Calculated properties

Calculations on B2FeMn2 [P4/mbm] with PBEsol+DMFT yield a largest lasting moment of a d shell in the paramagnet of 0.998 μB, a largest instantaneous moment of a d shell of 2.131 μB and a mass enhancement of the quasiparticles of 2.575.
Calculations on the Bi2CuO4(100) surface [I4/mmm] (3.9 Å slab) with PBEsol+DMFT yield a largest lasting moment of a d shell in the paramagnet of 0.059 μB, a largest instantaneous moment of a d shell of 0.479 μB and a mass enhancement of the quasiparticles of 1.018.
Calculations on a two-dimensional structure of Hf3Te8V [R-3m] (N = 2 layers) with PBEsol+DMFT yield a largest lasting moment of a d shell in the paramagnet of 2.062 μB and a largest instantaneous moment of a d shell of 2.565 μB.
Calculations on MoS8V2W [P3m1] with PBEsol+DMFT yield a largest lasting moment of a d shell in the paramagnet of 0.486 μB and a largest instantaneous moment of a d shell of 1.809 μB.
With PBEsol+DMFT, we obtain for Co2FeGe2 [Pmma] a largest lasting moment of a d shell in the paramagnet of 2.067 μB and a largest instantaneous moment of a d shell of 2.443 μB.
With PBEsol+DMFT, we obtain for the CrGa2Ir(110) surface [Fm-3m] (4.3 Å slab) a largest lasting moment of a d shell in the paramagnet of 4.139 μB and a largest instantaneous moment of a d shell of 4.256 μB.
Calculations on Sn substituting for Si (Sn_Si) in O8Si2Sr3V [P-3m1] (substitution level 1/6) with PBEsol+DMFT yield a largest lasting moment of a d shell in the paramagnet of 2.919 μB and a largest instantaneous moment of a d shell of 2.995 μB.
With PBEsol+DMFT, we obtain for a neutral Cr-on-Sb antisite (Cr_Sb) in CrPt6Sb [P4/mmm] (supercell size: 32 atoms) a largest lasting moment of a d shell in the paramagnet of 3.810 μB and a largest instantaneous moment of a d shell of 3.988 μB.
With PBEsol+DMFT, we obtain for Co3Cr2Ni3S8 [F222] a largest lasting moment of a d shell in the paramagnet of 0.970 μB, a largest instantaneous moment of a d shell of 1.960 μB and a mass enhancement of the quasiparticles of 1.956.
Calculations on RuSe2 [C2/m] with PBEsol+DMFT yield a largest lasting moment of a d shell in the paramagnet of 0.017 μB and a largest instantaneous moment of a d shell of 1.486 μB.
Calculations on GeMn2Pt [P4/mmm] with PBEsol+DMFT yield a largest lasting moment of a d shell in the paramagnet of 3.479 μB and a largest instantaneous moment of a d shell of 3.651 μB.
With PBEsol+DMFT, we obtain for a (110) film of CoTi2Se4 (about 10 Å thick, with S for the outermost Se) a largest lasting moment of a d shell in the paramagnet of 1.256 μB and a largest instantaneous moment of a d shell of 1.679 μB.
With PBEsol+DMFT, we obtain for the B4Mn(010) surface [Pnnm] (8.0 Å slab) a largest lasting moment of a d shell in the paramagnet of 0.452 μB, a largest instantaneous moment of a d shell of 1.942 μB and a mass enhancement of the quasiparticles of 1.556.
With PBEsol+DMFT, we obtain for Bi2CoLa4 [Cmmm] a largest lasting moment of a d shell in the paramagnet of 0.064 μB, a largest instantaneous moment of a d shell of 1.380 μB and a mass enhancement of the quasiparticles of 1.037.
With PBEsol+DMFT, we obtain for FePdPtV [I-4m2] a largest lasting moment of a d shell in the paramagnet of 2.171 μB and a largest instantaneous moment of a d shell of 2.562 μB.
With PBEsol+DMFT, we obtain for a (0001)-oriented film of Bi3Mn2 (≈9 Å thick, Mn → Cr substitution at the outermost Mn sites) a largest lasting moment of a d shell in the paramagnet of 4.668 μB and a largest instantaneous moment of a d shell of 4.708 μB.